DFT results

| compound | space group | method | lowest q = 0 optical phonon frequency ν_opt (minus sign if imaginary) [cm⁻¹] |
|---|---|---|---|
| Cd3Hg2Se3TeS | Cm | PET-OMat-S (machine-learned potential) | 21.07 |